DFT results

EAM (force field) predicts that the (110) surface plane of tetragonal CoNi₃Cu₂ (P4mm, no. 99) (7.0 Å thick) has a surface energy γ of 1.77 J/m2.

PBEsol gives the (101) surface plane of tetragonal TiNi₂Si₃ (I4/mmm, no. 139) (11.0 Å thick) a near-Fermi-level density of states (DOS, window half-width ≈ 0.2 eV) of 0.473 states/eV per atom.

r²SCAN gives HfNi2Si2 (P4/nmm) a formation energy per atom of -0.77 eV/atom.

r2SCAN+D3(BJ) predicts that the (110) surface plane of tetragonal Zr₃Se (I4̄, no. 82) (7.8 Å thick) has a surface energy γ of 1.80 J/m2.

r2SCAN+SOC gives Sn substituting for Ti in AlB2-type TiB2 (P6/mmm) (1 in 8) a substitution energy E_sub of 7.94 eV.

OFR2 gives monoclinic Sc₈Ni₆InSn (P2/m, no. 10) a calculated electronic band gap of 0.00 eV.

PBEsol gives monoclinic La₃NOS₂ (C2/m, no. 12) a modulus of rigidity (Hill average) of 35.74 GPa, a modulus of elasticity (Hill average) of 91.01 GPa, a νH of 0.273, a polycrystalline longitudinal sound velocity of 4.588 km s⁻¹ and a transverse acoustic velocity vT in polycrystalline form of 2.563 km s⁻¹.

PBEsol predicts that the (001) surface plane of LiFeSi₂O₆ pyroxene (C2/c, no. 15) (9.9 Å thick) (remark: not the ground state) has a net magnetization of 0.46 Bohr magnetons per atom.